[r2SCAN-L] Ge4 S3 Se1 (space group Pm, No. 6) (remark: doubtful: it includes the strain energy of another functional's geometry): energy of mixing from GeSe and GeS in the Pnma structure = 4.242 meV/atom
[r2SCAN-L] Ge4Se3S (space group Pm) (remark: doubtful: it includes the strain energy of another functional's geometry): energy of mixing from GeSe and GeS in the Pnma structure = 5.845 meV/atom